Crystal  Symmetry  Method  Shear modulus μ [GPa]  Young's modulus [GPa]
Ti4TaN4  I4/m, no. 87  DFT (PBEsol)  160  402
ReMn2B  Cmcm, no. 63  DFT (r2SCAN)  136  332